Calculated properties

trigonal scandium gallium nitride (Sc2GaN3) (P-3m1, No. 164)
functional: SevenNet-0 (machine-learned potential)
E_f: -1.32 eV per atom

orthorhombic bismuth ruthenium aluminum oxide (Bi2RuAlO6) (Pmm2, No. 25)
functional: PBE
E_f: -1.41 eV per atom

orthorhombic tantalum niobium phosphide (TaNbP2) (Imm2, No. 44), Imm2 configuration, 17% heteroatomic pairs
functional: PET-OMat-S+D3(BJ) (machine-learned potential)
E_f: -1.03 eV per atom

rhombohedral mercury gallium tin oxide (HgGaSn2O6) (R3, No. 146)
functional: PBE
remark: doubtful: it includes the strain energy of another functional's geometry
E_f: -1.12 eV per atom

ZrMoSi2 (R-3m)
functional: SCAN
E_f: -0.21 eV per atom

cubic lanthanum silver oxide (LaAgO3) (Pm-3m, No. 221)
functional: PBEsol
E_f: -1.58 eV per atom

orthorhombic NbSe2F (P212121, No. 19)
functional: PBEsol
E_f: -1.14 eV per atom

Co3Ni4Sn4 (P3m1)
functional: MACE-MPA-0 (machine-learned potential)
E_f: -0.05 eV per atom

trigonal lead cadmium sulfide (PbCdS2) (P3m1, No. 156)
functional: PBEsol
E_f: -0.45 eV per atom

monoclinic zirconium titanium sulfide (ZrTiS4) (P21/m, No. 11)
functional: PBE
E_f: -1.34 eV per atom

orthorhombic tungsten chromium oxide (WCr3O8) (Cmmm, No. 65)
functional: PBEsol
E_f: -2.09 eV per atom

trigonal tungsten molybdenum nitride (WMo3N4) (P3m1, No. 156), P3m1 configuration, 6% heteroatomic pairs
functional: MACE-MPA-0 (machine-learned potential)
E_f: -0.37 eV per atom

monoclinic Ge3SO6 (P21/m, No. 11)
functional: PBEsol
remark: doubtful: it includes the strain energy of another functional's geometry
E_f: -1.24 eV per atom

orthorhombic gold silicide (AuSi4) (Ccce, No. 68)
functional: PBE
remark: doubtful: it includes the strain energy of another functional's geometry
E_f: 0.28 eV per atom

monoclinic strontium scandium niobium sulfide (Sr4ScNbS8) (C2/m, No. 12)
functional: MACE-MPA-0 (machine-learned potential)
E_f: -1.70 eV per atom

trigonal indium gallium arsenide (InGa2As3) (P3m1, No. 156)
functional: PBEsol
E_f: -0.25 eV per atom

orthorhombic tantalum niobium phosphide (TaNb2P3) (Amm2, No. 38)
functional: PET-OMat-S (machine-learned potential)
E_f: -0.97 eV per atom

CrZrN2Cl (F222)
functional: SevenNet-l3i5 (machine-learned potential)
E_f: -0.70 eV per atom

AgCu3In2 (Amm2)
functional: MACE-MPA-0 (machine-learned potential)
E_f: 0.06 eV per atom

zinc-blende BP (F-43m)
functional: PBE
E_f: -0.43 eV per atom
expt.: formation enthalpy -115.5 kJ/mol (cubic, 298 K)

YAlN2 (P3m1)
functional: MACE-MPA-0 (machine-learned potential)
E_f: -1.25 eV per atom

Al3SbP2As2 (Fmm2)
functional: PBEsol+SOC
remark: doubtful: it includes the strain energy of another functional's geometry
E_f: -0.19 eV per atom

monoclinic lithium hafnium oxide (Li2HfO3) (C2/m, No. 12)
functional: PBEsol
E_f: -2.88 eV per atom
expt.: Li2HfO3 (monoclinic, C2/c): formation enthalpy -1774 kJ/mol (298 K)

rhombohedral In4PAsSb2 (R3m, No. 160)
functional: PBE
E_f: -0.14 eV per atom